Calculated properties

Calculations on AuTaS2 (P6_3/mmc, hexagonal) with r²SCAN yield a C11 of 179 GPa, a C12 of 49.4 GPa, a C13 of 85.1 GPa, a C33 of 394 GPa and a C44 of 28.3 GPa. Calculations on C16H36Ag2N4O5 (C2, monoclinic) with r²SCAN+rVV10 yield a C44 of 4.5 GPa, a C55 of 6.9 GPa, a C66 of 0.9 GPa, a C15 of 2.5 GPa, a C25 of 1.6 GPa and a C35 of 1.6 GPa. Calculations on LaCoZnGa2 (P4/mmm, tetragonal) with r²SCAN yield a C11 of 218 GPa, a C12 of 23.7 GPa, a C13 of 22.0 GPa, a C33 of 218 GPa, a C44 of 31.8 GPa and a C66 of 27.1 GPa. With r²SCAN, we obtain for MnPt6Zn (P4/mmm, tetragonal) a C11 of 314 GPa, a C12 of 191 GPa, a C13 of 191 GPa, a C33 of 309 GPa, a C44 of 104 GPa and a C66 of 106 GPa. With r²SCAN, we obtain for potassium cuprate(III) (KCuO2) (Cmcm, orthorhombic) a C44 of 24.2 GPa, a C55 of 9.2 GPa and a C66 of 9.4 GPa. Calculations on K2MnCr2S6 (C2/m, monoclinic) with r²SCAN yield a C44 of 20.3 GPa, a C55 of 20.3 GPa, a C66 of 42.9 GPa, a C15 of -10.2 GPa, a C25 of 9.3 GPa and a C35 of -0.7 GPa. Calculations on Y4Fe7Ge6 (Im-3m, cubic) with r²SCAN yield a C11 of 170 GPa, a C12 of 55.8 GPa and a C44 of 71.5 GPa. Calculations on Sc4IrZnGa2 (R-3m, rhombohedral) with r²SCAN yield a C11 of 185 GPa, a C12 of 66.6 GPa, a C13 of 47.5 GPa, a C33 of 215 GPa, a C44 of 43.3 GPa and a C14 of -23.5 GPa. Calculations on YNiP2 (I-4m2, tetragonal) with r²SCAN yield a C11 of 224 GPa, a C12 of 85.1 GPa, a C13 of 77.5 GPa, a C33 of 223 GPa, a C44 of 102 GPa and a C66 of 86.8 GPa. With r²SCAN, we obtain for HfRh2Ir (P4/mmm) a C11 of 384 GPa, a C12 of 213 GPa, a C13 of 186 GPa, a C33 of 396 GPa, a C44 of 178 GPa and a C66 of 187 GPa. With r²SCAN, we obtain for spinel Tm2CdS4 a C11 of 94.7 GPa, a C12 of 60.1 GPa and a C44 of 33.5 GPa. Calculations on La7Sn3N2 (Cmmm, orthorhombic) with r²SCAN yield a C55 of 38.3 GPa and a C66 of 32.3 GPa.